Computed values

| Compound | System | Method | Remark | Result |
|---|---|---|---|---|
| clean Si(100)-p(2×2) (buckled dimers) + 13.5 F/nm² | one impact of a neutral 5 eV F atom, normally incident, aim offset 0.1 Å from the highest Si atom, line passing F (0.8 Å above the top) at 1.30 Å and F (0.6 Å above the top) at 1.50 Å, slab 0 K, depth origin at the host's highest atom, increasing downward, negative above | r2SCAN molecular dynamics | one trajectory, not a mean | nearest-neighbor distance of the projectile at t = 58.6 fs 2.44 Å; nearest-neighbor distance of the projectile at t = 84.7 fs 2.04 Å; nearest-neighbor distance of the projectile at t = 108.1 fs 1.71 Å; nearest-neighbor distance of the projectile at t = 142 fs 1.98 Å; nearest-neighbor distance of the projectile at t = 198.2 fs 2.15 Å; nearest-neighbor distance of the projectile at t = 223.9 fs 1.71 Å |
| fluorinated monoclinic HfO2(-111), with 18.3 F per nm² | one impact of a neutral 25 eV Xe atom, incident along the normal, aimed at a point 0.1 Å from the highest Hf atom, on a line that passes 0.54 Å from F 1.8 Å above the top and 0.10 Å from Hf at the top, slab at 0 K, depths below the host's highest atom, negative above it | r2SCAN molecular dynamics | one trajectory, not a mean | nearest-neighbor distance of the projectile at t = 77.2 fs 2.18 Å; nearest-neighbor distance of the projectile at t = 104.1 fs 2.56 Å; nearest-neighbor distance of the projectile at t = 144.9 fs 2.39 Å; nearest-neighbor distance of the projectile at t = 186.9 fs 3.18 Å; nearest-neighbor distance of the projectile at t = 228 fs 3.29 Å; nearest-neighbor distance of the projectile at t = 270 fs 3.50 Å |